Simulation summary

Formula	Symmetry	System	Theory	Remark	E_f [eV]
Sr2ZnO3	Immm	neutral Zn vacancy, 30-atom cell, from the pure elements	GGA-PBEsol	-	3.3
ordered Cd0.75Zn0.25S0.25Se0.75	Pm	neutral missing S atom, 32-atom cell, from the pure elements	r2SCAN+D4	doubtful: it includes the strain energy of another functional's geometry	3.2